Calculated properties

crystal, space group, system, functional, remark, result
WSi2, I4/mmm, "C11b structure, in hydrostatic tension", r2SCAN, not checked against measurements; approximate; only a few wavevectors were tested, critical true stress σc (phonon instability occurs first) 33.2 GPa; average nominal linear strain at the onset of instability 9.0 %
Al, Fm-3m, "in uniaxial strain normal to (100), lateral lattice held", r2SCAN, not checked against measurements; approximate; only a few wavevectors were tested, critical true stress σc (phonon instability occurs first) 14.0 GPa; relative elongation ΔL/L0 at the first loss of stability 21.0 %